PBEsol gives the (1 0 0) face of WHfO4 (I41md, No. 109) (10.2 Å thick film) a calculated energy gap of 0.00 eV.
SCAN+rVV10 gives the (1 0 0) face of Ni3Ge (I4/mmm, No. 139) (5.4 Å thick film) a calculated energy gap of 0.00 eV.
HSEsol predicts that the (1 1 0) face of Sn3CuAu (P-1, No. 2) (7.6 Å thick film) has a calculated energy gap of 0.00 eV.
PBEsol gives a thin (110)-oriented layer of MnMoAs (ca. 8 Å thick, in the ordered crystal's own setting) a calculated energy gap of 0.00 eV.
HSE06 gives In2AgMnSe2S2 (Fmm2, No. 42) a calculated energy gap of 0.00 eV.
r2SCAN+D3(BJ)-ATM gives the (001) surface of Sc2As (P4/nmm) (22.3 Å film) a calculated energy gap of 0.00 eV.
HSE06 gives MnPdCaGe2 (I-4m2, No. 119) a calculated energy gap of 0.00 eV.
MS0 gives the (1 1 0) face of Co2TaTi (P4/mmm, No. 123) (6.0 Å thick film) a calculated energy gap of 0.00 eV.
HSE06 gives the (11-20) face of Ga2PdPtZr2 (P-6m2, No. 187) (8.9 Å thick film) a calculated energy gap of 0.00 eV.
vdW-DF gives Hf2Ni2BiSb (C2/m) a calculated energy gap of 0.00 eV.
r2SCAN predicts that Pd2CoTi3 (P4/mmm, No. 123) (remark: doubtful: it relaxed to a cell whose proportions differ from the given one's by over 8%) has a calculated energy gap of 0.00 eV.
HISS predicts that the (0 1 0) face of Al6RhIr5 (Cmmm, No. 65) (12.7 Å thick film) has a calculated energy gap of 0.00 eV.
HSE12 gives an isolated sheet of rhenium ditelluride (P-1, No. 2) (N = 2 layers) a calculated energy gap of 1.41 eV.
HSE06 gives the (10-10) face of Al5NiSc3 (P-62m, No. 189) (5.8 Å thick film) a calculated energy gap of 0.00 eV.
HISS predicts that the (1 0 0) face of PtRh3 (I4/mmm, No. 139) (3.8 Å thick film) has a calculated energy gap of 0.00 eV.
r2SCAN+SOC predicts that BiSnIn2Au2 (Cm, No. 8) has a calculated energy gap of 0.00 eV.
r2SCAN+rVV10+SOC gives the (1 0 0) face of Mo8Nb2Hf (C2/m, No. 12) (7.8 Å thick film) a calculated energy gap of 0.00 eV.
PBEsol gives Ru2Ba2AsPF2 (Imma, No. 74) a calculated energy gap of 0.00 eV.
HSE06 gives a thin (11-20)-oriented layer of MoBaF6 (ca. 11 Å thick, in the ordered crystal's own setting) a calculated energy gap of 0.86 eV.
r2SCAN gives SnHgPb2Te4 (P2/m, No. 10) (remark: doubtful: the cells may differ in a second way, such as a distortion that only some of them made, so their differences needn't come from the stated change) a calculated energy gap of 0.00 eV.
PBEsol0 predicts that LiIn5S4Se4 (P-42m) has a calculated energy gap of 2.65 eV.
sX-LDA predicts that the (1 0 0) face of ordered Sr0.5Ca0.5Te2 (P4/nbm, No. 125) (6.8 Å thick film) has a calculated energy gap of 1.64 eV.
LDA predicts that W3RuIr2 (P4/mmm) has a calculated energy gap of 0.00 eV.
PBEsol+DMFT predicts that the (1 1 0) face of PdCoTi4 (P4/mmm, No. 123) (8.5 Å thick film) has a calculated energy gap of 0.00 eV.
LDA predicts that Ni2Zr2Sc (P4/mbm, No. 127) has a calculated energy gap of 0.00 eV.
LDA predicts that the (1 1 0) face of Ga3Co4Ge (P4/mmm, No. 123) (4.0 Å thick film) has a calculated energy gap of 0.00 eV.
HSE06 predicts that the (11-20) face of ordered Cd0.8Zn0.2Se0.2Te0.8 (R3m, No. 160) (8.9 Å thick film) has a calculated energy gap of 2.20 eV.
HSE06 gives the (11-20) face of AlIn2N3 (P-3m1, No. 164) (4.7 Å thick film) a calculated energy gap of 0.00 eV.
HSE06 predicts that the (010) surface of CsHgFCl2 (P21/m) (4.5 Å film) (remark: doubtful: the cells may differ in a second way, such as a distortion that only some of them made, so their differences needn't come from the stated change) has a calculated energy gap of 4.95 eV.
PBEsol+DMFT predicts that the (100) surface of MnCo (Pmma) (9.7 Å film) has a calculated energy gap of 0.00 eV.
r2SCAN gives the (1 1 0) face of ordered W0.5Mo0.5Pt2 (P4/mmm, No. 123) (7.8 Å thick film) a calculated energy gap of 0.00 eV.
TASK gives an isolated sheet of TaZrHfS6 (Cm, No. 8) (1-layer) a calculated energy gap of 0.00 eV.